DFT results

Zr3Rh2IrIn3 (P-6) by anisotropic Eliashberg theory in r2SCAN => anisotropic Eliashberg Tc (r2SCAN) 3.1 K